Calculations on the (101̄0) surface plane of Al₂Ru₆Nb₃Ti [#164] (film thickness 7.5 Å) with PBEsol yield an average nearest-neighbor distance of 2.536 Å, a film thickness measured between the outermost atomic centers of 6.073 Å and a shortest interatomic contact of 2.484 Å.

With LDA, we obtain for the (11-20) surface of In2CS [R3m] (7.6 Å film) an electron affinity χ of 4.60 eV.

With PBEsol, we obtain for the (001) surface plane of AlMg [#10] (film thickness 7.6 Å) a workfunction of 3.73 eV.

Calculations on the (110) surface plane of V₂CN [#123] (film thickness 6.2 Å) with LDA yield a γ_surf of 1.73 J/m2.

Calculations on ordered Mg₀.₂Zn₀.₈O [#12] with r2SCAN+D4 yield a V/N of 9.6 Å³/atom.

With PBE, we obtain for Rh₄MnMgO₈ [#216] (remark: doubtful) an orientationally averaged effective hole mass (harmonic average) of 1.794 m_0.

With B3LYP, we obtain for the (110) surface of Cd2V2O7 [C2/m] (11.1 Å film) an electron affinity χ of 4.02 eV.

Calculations on a neutral Pd interstitial in PdTaNbS6 [Cm] (27-atom cell) with PBE+D3(BJ) yield a DOS near EF (about ±0.4 eV) of 0.238 states/eV per atom.

Calculations on the (10-10) surface of AuCuGe2 [P-3m1] (13.7 Å film) with PBEsol yield a workfunction of 4.63 eV.

With rev-vdW-DF2, we obtain for a sheet of CdPbO2 [P4mm] (2 layers) (remark: doubtful) an electron affinity χ of 2.81 eV.

With PBE, we obtain for oxygen substituting for carbon (next to 2 Nb and 4 Ta) in NbTaCN [#6] (dopant: O, 12.5%) a DOS near EF (about ±0.4 eV) of 0.425 states/eV per atom.

Calculations on an isolated sheet of Bi₂Y₂Se₃Te₃ [#8] (layer number N = 1) with PBE0@PBE yield a calculated smallest direct gap of 2.946 eV.

Calculations on the (001) surface plane of FeSi-type AlPt (film thickness 7.4 Å) with PBEsol (remark: doubtful: it includes the strain energy of another functional's geometry) yield a γ_surf of 1.80 J/m2.

With WC, we obtain for Cr substituting for W in WMo2 [P-3m1] (25% Cr) a DOS near EF (about ±0.4 eV) of 0.687 states/eV per atom.

With r²SCAN, we obtain for the (100) surface plane of Hg₂MgTe₃ [#119] (film thickness 4.6 Å) a calculated band gap Eg of 1.75 eV.

With r²SCAN, we obtain for Pb4Te3S [Pm-3m] a volumetric mass density of 7.798 g/cm³, an average nearest-neighbor distance of 3.211 Å, a cell length a of 6.422 Å, a S–neighbour distance averaged over the 6 closest atoms of 3.211 Å and a Te–neighbour distance averaged over the 6 closest atoms of 3.211 Å.